First-principles data

Ni₂RhS₄ (101) surface [Imma, No. 74], terminated by a half layer of Ni, with Ni and 3 S beneath by DFT-r2SCAN -> Ni surface-atom displacement along the outward normal, referenced to the slab center -0.29 Å
AuSn [Pnma, No. 62], neutral V_Au defect, gold-rich environment by DFT-r2SCAN -> ΔEf 0.75 eV
AgZnVO₄ [I4̄, No. 82], v_Zn defect by r²SCAN with HSE06 band edges (remark: further charges may be stable) -> unpaired electron count at charge -1 1, unpaired electron count at charge -2 0.00
hexagonal boron nitride [P6₃/mmc, No. 194], Cl hopping between interstitial positions, 1+ charge state by DFT-r2SCAN (remark: The lowest form's or the saddle's largest moves, in the smaller cell and then in HSE06, add up to over 0.8 Å, so HSE06's value is less sure) -> 2D migration barrier in the (0 0 1) plane 0.11 eV
Si₇C [P4̄3m, No. 215], neutral V_Si defect, Wyckoff position 4e at (0.22, 0.22, 0.22), Si-rich limit by DFT-r2SCAN -> unrelaxed formation energy E_f 3.45 eV
MnGeS₄ [C2/m, No. 12] by r²SCAN+rVV10 -> ΔHf -0.54 eV per atom
ordered Ga₀.₈₇₅Al₀.₁₂₅P [F4̄3m, No. 216], P_Ga defect, 4a (0, 0, 0), allowed μi giving the lowest defect ΔHf by r²SCAN with HSE06 band edges -> E_form at the VBM (q = +2) -0.29 eV, E_form at the VBM (q = +1) 0.66 eV, E_form at the VBM (q = 0) 1.96 eV, E_form at the VBM (q = -1) 3.91 eV, E_form at the VBM (q = -2) 6.25 eV
rutile cobaltous fluoride (100) surface, F-terminated, with Co beneath, from the bulk band edges by DFT-HSE06 -> conduction band minimum below the vacuum level 3.21 eV
wurtsalt ZnZrN₂, self-localized electron by DFT-r2SCAN (remark: no self-trapped carrier was found) -> self-trapping energy EST 0.00 eV
CaLaIr₂Ga (011) surface [Imm2, No. 44], terminated by a half layer of Ga, with Ir and Ca beneath by DFT-r2SCAN -> work function φ 3.64 eV
sodium orthogermanate (Na₄GeO₄) [P1̄, No. 2], Hᵢ defect, at the defect's most favorable μ limit by r²SCAN with HSE06 band edges -> E_form at the VBM (q = +1) -1.88 eV, E_form at the VBM (q = -1) 5.36 eV
double perovskite LiLa₂IrO₆ (010) surface, O-terminated, with O beneath by DFT-r2SCAN -> calculated E_gap at the surface 0.13 eV
CsTmZnSe₃ [Cmcm, No. 63], V_Zn defect, at the defect's most favorable μ limit by r²SCAN+rVV10 with HSE06 band edges (remark: further charges may be stable) -> E_form at the VBM (q = +2) 1.15 eV, E_form at the VBM (q = 0) 1.51 eV, E_form at the VBM (q = -1) 1.91 eV, E_form at the VBM (q = -2) 3.00 eV
Cu₃FeS₄ (001) surface [I4̄2m, No. 121], terminated by a half layer of Cu, with 2 S beneath by DFT-r2SCAN -> mean of the two principal surface stresses (tension positive) -0.5 N/m
YScAg2Sn2 [P3m1], (10-12) surface, ending in Sn over YScAg by DFT-r2SCAN -> work function φ 4.23 eV
ordered Hf₀.₅Zr₀.₅O₂ [Pc, No. 7], Al_Zr-Mg_Hf complex, chemically ordered alloy by DFT-HSE06 (remark: the host may rearrange around Al_Zr–Mg_Hf(-1); Al_Zr–Mg_Hf can rearrange into a lower defect) -> metastable (2−/−) defect level above the top of the valence band 1.57 eV, metastable (2−/−) defect level below the bottom of the conduction band 4.01 eV